According to PET-OMAD-S (machine-learned potential), triclinic InGaAlAsSb2 (P1, no. 1) has a volume of 28 A^3/atom. At the DFT (PBEsol) level, manganese-site silicon (SiMn) in Cu2Sb-type manganese aluminum germanide (sublattice concentration 1/8) shows a N(E) within ~0.4 eV of E_F of 0.535 states/eV per atom, a degree of spin polarisation around E_F of -28.43 %, a total spin magnetic moment of the cell of 10.53 μ_B and a max. atomic spin moment m_s of 1.982 μ_B.